Calculated properties

| Formula | Case | Theory | Remark | Quadrupole coupling constant e²qQ/h of ⁷⁵As [MHz] | N↑ − N↓ in the atom's Voronoi cell [electrons] |
|---|---|---|---|---|---|
| GaAs | Si dopant on a Ga site adjacent to a vacant Ga site, charge 0, spin 1, about C1 symmetry, nucleus: As with 3 Ga at 2.44 to 2.46 Å, 3.91 Å from the atom with the most spin | r2SCAN on HSE06 geometries | the ground state is unsure | 61.2 | 0.437 |